[r2SCAN+rVV10] Si(111), with one F on each top Si atom, etch step (*Si)3Si• + COF2(g) → (*Si)3SiF + COF(g) (the dangling bond taking F from COF2), 1.15 nm² cell (remark: not checked against measurements): ΔE_ads before reaction (negative if bound) = -0.29 eV, reaction energy from the separated reactants to the separated products = -0.42 eV, ΔE from separated reactants to adsorbed products, prior to desorption = -0.59 eV, reaction energy of the product desorption step = 0.17 eV
[RPBE//r2SCAN+rVV10] α-cristobalite SiO2(101) with 4.9 F per nm², ligand transfer F* + Hacac → acac* + HF, which hands acac to a top Si atom (originally bonded to 3 O and 1 F), 1.63 nm² cell (remark: not checked against measurements): ΔE_ads before reaction (negative if bound) = 0.21 eV, ΔE from separated reactants to adsorbed products, prior to desorption = 1.07 eV, E_rxn for the most stable form of the surface found, isolated reactants to isolated products = 1.16 eV